Calculated properties

Q: What does PBEsol give for ScHfO [P4/nmm]?
A: The DOS within ~0.2 eV of E<sub>F</sub> is 0.536 states/eV per atom, the modulus of rigidity (Hill average) is 82.16 GPa, the isotropic Young's modulus in the Voigt–Reuss–Hill (VRH) scheme is 208.2 GPa, the C<sub>11</sub> is 269.9 GPa, the C<sub>12</sub> is 77.97 GPa and the C<sub>13</sub> is 114.2 GPa.